Calculated properties

crystal, symmetry, case, theory, energy of the lowest unoccupied d state relative to the CBM (G0W0 on HSE06) [eV]
ZnMnTi2O6, R3, start: HSE06, spin-polarised G₀W₀@HSE06, 0.00